Calculated properties

gaseous OsCp⁺ (singlet, cation of: (cyclopentadienyl)osmium) was studied in ωB97X-D3(BJ), where its r(Os-C) (center to ligand) equals 2.098 Å.
Within ωB97X-D3(BJ), gaseous OsMe4 (name: tetramethylosmium) is found to have a r(Os-C) (center to ligand) of 2.013 Å, a smallest angle between two Os–C bonds at the same Os atom of 109 deg and a maximum C-Os-C angle of 110 deg.
gaseous OsMe3 (name: trimethylosmium) was studied in ωB97X-D3(BJ), where its r(Os-C) (center to ligand) equals 2.013 Å and its carbon–osmium–carbon angle equals 111 deg.